Computed values

According to HSE06, the silver tin antimonide AgSnSb (P3m1, #156) (+1% equibiaxial strain in (0001), other strain components zero) has a density of states N(E) averaged over approximately EF ± 0.2 eV of 0.367 states/eV per atom and a mean Fermi velocity ⟨vF⟩ of 8.941 10⁵ m/s.